Calculated properties

DFT (PBEsol) predicts that a neutral vacant vanadium site (Va_{V}) in manganese pyrovanadate in P-1 (66-atom cell, chemical potentials of the pure elements) has a formation energy of 6.3 eV.

DFT (r2SCAN) gives Y7Ga3N2 in P2/m a density of states within about 0.4 eV of the Fermi level of 0.387 states/eV per atom.

r2SCAN+rVV10 gives TiNi2Al in Fm-3m a density of states within about 0.4 eV of the Fermi level of 0.730 states/eV per atom.

GAM predicts that In substituting for Al in PuCoAl in P-62m (16.7% In) (remark: doubtful) has a density of states within about 0.4 eV of the Fermi level of 2.111 states/eV per atom, a spin polarisation near the Fermi level of 70.37 %, a net spin moment of the cell of 28.73 μB and a largest spin moment on one atom of 5.327 μB.